| crystal | method | remark | solute segregation energy from the preferred site in bulk ruthenium (negative for binding) [eV] |
|---|---|---|---|
| boundary diffusion of Zn in hcp Ru along the (20-21)[1-210] symmetric tilt boundary | RPBE | the same calculation in r2SCAN missed its lab check | -0.72 |